r2SCAN predicts that the Sr-Cu-In compound Sr2CuIn3 (Cm) has a magnetic moment per atom of 0.00 μB per atom.

r2SCAN gives β-gallium sesquiselenide (Cc) a magnetic moment per atom of 0.00 μB per atom.

r2SCAN gives MgCoZn (P-4m2) (remark: the magnetic order is undecided) a magnetic moment per atom of 0.53 μB per atom.

r2SCAN predicts that Ca5Ni2Sb (I4/mcm) has a magnetic moment per atom of 0.00 μB per atom.

r2SCAN+rVV10 predicts that Sc2NiAs (scandium nickel arsenide) (Amm2) has a magnetic moment per atom of 0.00 μB per atom.

r2SCAN predicts that Ca2Li2Ge5O13 (P-1) has a magnetic moment per atom of 0.00 μB per atom.

r2SCAN predicts that Ga2TeS2 (I41md) has a magnetic moment per atom of 0.00 μB per atom.

r2SCAN+rVV10 gives Al4Sb3As (I-42m) a magnetic moment per atom of 0.00 μB per atom.

r2SCAN gives the Ce-Au-Cd compound CeAuCd (P-62m) (remark: the magnetic order is undecided) a magnetic moment per atom of 0.40 μB per atom.

r2SCAN predicts that Fe2TiO5 (Cmc21) has a magnetic moment per atom of 0.00 μB per atom.

r2SCAN gives Ti4CrGe3 (titanium chromium germanide) (I4/mcm) a magnetic moment per atom of 0.00 μB per atom.

r2SCANh predicts that In2MoO6 (indium molybdenum oxide) (P42/mnm) has a magnetic moment per atom of 0.00 μB per atom.

r2SCAN predicts that SrGe2O5 (Cmce) has a magnetic moment per atom of 0.00 μB per atom.

revTPSS gives Pr3Ni4Si4 (praseodymium nickel silicide) (Immm) (remark: 4f moments left out) a magnetic moment per atom of 0.00 μB per atom.

r2SCAN+U predicts that 2H delafossite copper aluminum dioxide has a magnetic moment per atom of 0.00 μB per atom.

r2SCAN predicts that Hf2NiGe (P21/m) has a magnetic moment per atom of 0.00 μB per atom.